DFT results

According to PET-OMAD-S (machine-learned potential), Al₂PBi (Pmc2₁) has a Voigt–Reuss–Hill shear modulus of 28.47 GPa, a VRH-averaged elastic modulus E of 73.56 GPa, a Poisson's ratio (Hill) of 0.292, a longitudinal wave velocity of the polycrystalline aggregate of 4.493 km s⁻¹, a shear sound speed (polycrystalline) of 2.436 km s⁻¹ and an elastic-constant Debye temperature TD of 275.2 K.

At the DFT-PBEsol level, YHfZn4 (P4/mmm) shows a cell volume per atom of 17.2 Å3/atom.

According to BLYP+D3(BJ), SnCaNaK (F-43m) has a cell volume per atom of 27.9 Å3/atom.

At the DFT-PBEsol level, half-Heusler BiPtEr (-1% biaxial strain in the (001) plane) shows a cell volume per atom of 24.3 Å3/atom.

According to r²SCAN+D3(BJ), magnesium bromide (R-3m) (remark: without LO-TO splitting) has a highest phonon wavenumber at q = 0 (without LO–TO splitting) of 304 cm⁻¹.

According to PET-OMat-S (machine-learned potential), Ba2Ga3Si (P6/mmm) has an E_f of -0.46 eV atom⁻¹.

According to DFT (r2SCAN), AlInHf₂C (P4/mmm) has an E_f of -0.35 eV atom⁻¹.

According to DFT-PBEsol, Sn₄ZnSeTe₄ (I4mm) (remark: without LO-TO splitting) has a highest phonon wavenumber at q = 0 (without LO–TO splitting) of 140 cm⁻¹.

According to DFT (r2SCAN), RhIr₅Si₄ (C2/m) (+3.6% biaxial strain in the (001) plane) (remark: without LO-TO splitting) has a highest phonon wavenumber at q = 0 (without LO–TO splitting) of 442 cm⁻¹.

At the DFT (r2SCAN) level, RhNaS₂ (R-3m) shows a theoretical band-gap energy of 0.78 eV.

According to DFT-PBEsol, VAg₂KO₄ (I-42m) (at 2.5 GPa) (remark: doubtful) has a static k value of 15.0.

According to DFT (r2SCAN), MgS₂ (R-3m) has a mean electronic dielectric constant ε∞ of 5.383 and a zero-frequency electronic refractive index (directional average) of 2.320.

At the DFT (r2SCAN) level, NiIrRu₂ (Pmm2) shows a cell volume per atom of 13.0 Å3/atom.

At the DFT-PBEsol level, ZnMnHg₂S₂Se₂ (P1) (-1.5% biaxial strain in the (001) plane) shows a cell volume per atom of 23.4 Å3/atom.

According to SOGGA, molybdenum dioxide (Fm-3m) has a total magnetic moment per atom of 0.67 μB per atom.

At the DFT (r2SCAN) level, MoGeSi (P-62m) shows a cell volume per atom of 15.1 Å3/atom.

According to TPSS, GaRhRuNb (F-43m) has a cell volume per atom of 14.8 Å3/atom.

According to hybrid DFT (HSE06), La₂SbSe (R-3m) (on the lattice of La2AsSe) has a theoretical band-gap energy of 0.00 eV.

At the AM05 level, Ag2S3 (Fdd2) shows a theoretical band-gap energy of 0.00 eV.

According to HSE06+D3(BJ), Hf2Br5Cl (Amm2) has an E_f of -1.71 eV atom⁻¹.

According to hybrid DFT (HSE06), Ni4LiCu (P2/m) has a total magnetic moment per atom of 0.51 μB per atom.

At the DFT-PBEsol level, K₃RbN₄F₂ (Cm) shows an E_f of -1.16 eV atom⁻¹.

At the r²SCAN+D3(BJ) level, MgCaZn3Te5 (Imm2) shows an orientationally averaged effective hole mass (harmonic average) of 0.754 m_0.

According to hybrid DFT (HSE06), YLaRbKTe₄ (P2/m) (+1.6% biaxial strain in the (001) plane, other dimensions held) has a theoretical band-gap energy of 2.24 eV.

At the SevenNet-0 (machine-learned potential) level, PbNiCoCd (F-43m) shows an E_f of 0.29 eV atom⁻¹.

According to DFT (LDA), Cd₃MgAt₈ (I-42m) has an orientationally averaged effective hole mass (harmonic average) of 0.385 m_0 and an excess enthalpy over a mechanical mixture of P42/nmc MgAt₂ and P42/nmc CdAt₂ of -0.628 meV/atom.

At the DFT (r2SCAN) level, TiPtSi (F-43m) (at 12 GPa) shows a lattice parameter along the a axis of 5.757 Å, a calculated density of 9.435 g/cm^3, a mean NN distance of 2.493 Å, a shortest center-to-vertex distance in the Si coordination polyhedron of 2.493 Å, a longest Si bond length in the first coordination shell of 2.493 Å and a volumetric strain of -5.679 %.

At the DFT-PBEsol level, silica (Ibam) shows a frequency of the lowest Γ-point optical mode (negative values denote imaginary frequencies) of -41.21 cm⁻¹, a mean electronic dielectric constant ε∞ of 2.423 and a zero-frequency electronic refractive index (directional average) of 1.556. In experiments on SiO2 (amorphous), the electronic permittivity is 2.15 (high-frequency dielectric constant). In experiments on SiO2 (α-quartz, P3121), the refractive index is 1.5442 (at 589.2 nm).

At the hybrid DFT (HSE06) level, CuSr₂O₄ (I4/mmm) shows a theoretical band-gap energy of 0.00 eV.

At the MACE-MPA-0 (machine-learned potential) level, InZrY (I4mm) shows a Voigt–Reuss–Hill shear modulus of 28.82 GPa, a VRH-averaged elastic modulus E of 75.69 GPa, an elastic stiffness c11 of 102.4 GPa, an elastic stiffness c12 of 32.47 GPa, an elastic stiffness c13 of 64.59 GPa and an elastic stiffness c33 of 83.76 GPa.

According to MACE-MPA-0 (machine-learned potential), ScAuO₂ (R-3m) has a Voigt–Reuss–Hill shear modulus of 36.91 GPa, a VRH-averaged elastic modulus E of 100.8 GPa, a Γ-point frequency of the computational cell's topmost phonon branch of 573.7 cm⁻¹, a Poisson's ratio (Hill) of 0.366, a longitudinal wave velocity of the polycrystalline aggregate of 4.680 km s⁻¹ and a shear sound speed (polycrystalline) of 2.151 km s⁻¹.

At the r²SCAN+SOC level, wurtzite BAs (P63mc) (remark: doubtful: it includes the strain energy of another functional's geometry) shows an energy difference ΔE with respect to the zincblende phase of 11.65 meV/atom.